| Crystal | Case | Theory | Closest nonbonded contact between adsorbate H and surface In [Å] | Largest change in C–H bond distance upon adsorption [Å] | Maximum change in C–C bond length upon adsorption [Å] |
|---|---|---|---|---|---|
| C₂H₆ adsorbate on bixbyite In₂O₃(111) bearing 3.4 bridging F per nm² from fluorination | undissociated, 0.56 molecules/nm² | r2SCAN+rVV10 | 2.57 | 0.007 | 0.000 |